O vacancy in the near-interface region of a SiO2/Si3N4 heterostructure, a-SiO2 side, 1.5 Å from interface 1, site with 2 Si nearest neighbors by r2SCAN meta-GGA (remark: one site in one model; one charge is only metastable; includes a wider rearrangement of the stack; the carrier is trapped on other atoms nearby; the same calculation in HSE06 missed its lab check) → thermodynamic charge-state transition energy (+1/0) measured from the valence band top of amorphous Si3N4 -1.55 eV